{"formula": "LiMnP", "sg": "P4/nmm, no. 129", "xc": "r²SCAN", "magnetization M [μB/atom]": 0.0}
{"formula": "Ga2ZrO3", "sg": "P-3, no. 147", "xc": "r²SCAN", "magnetization M [μB/atom]": 0.0}
{"formula": "RbKAgBi", "sg": "Ama2, no. 40", "xc": "r2SCAN+rVV10", "magnetization M [μB/atom]": 0.0}
{"formula": "Zr3N4", "sg": "C2/m, no. 12", "xc": "r²SCAN", "magnetization M [μB/atom]": 0.0}